DFT results

## CdMn$_{2}$Br$_{6}$ (P-31m, No. 162)
LAK results
remark: doubtful
reciprocal of the direction-averaged inverse hole effective mass: 1.069 m_e

## SrAuAg2 (R3m), (11-20) surface, 4.7 Å film
MS0 results
electronic DOS in a window of about ±0.2 eV centered on the Fermi energy: 0.353 states/eV per atom